Calculated properties

formula & functional & result & observed \\
\hline
cubic Mg$_2$Si & GW (G0W0 from LDA) & calculated smallest direct gap 2.300 eV & smallest direct gap = 2.17 eV \\
CrB-type ScSi & DFT-PBEsol & resistivity at 300 K 17.4 μΩ cm & resistivity = 30 μΩ cm (293 K) \\